Computed values

Calculations on AlPt2Pd2 (space group I4/mmm) with SCAN+rVV10 yield a density of states within about 0.2 eV of the Fermi energy of 0.865 states/eV per atom.
With GFN1-xTB (tight binding), we obtain for B8P6SbAs (space group Amm2) a hole conductivity effective mass (directional harmonic mean) of 0.236 m_0.